Simulation summary

Mo(CO)6 on Si-CH3-terminated α-cristobalite SiO2(101) (4.9 Si-CH3 per nm²), coverage 0.61 × 10¹⁴ cm⁻², molecular state
functional: ωB97M-V//r2SCAN+rVV10
remark: not checked against measurements
adsorption energy (negative if bound): -0.43 eV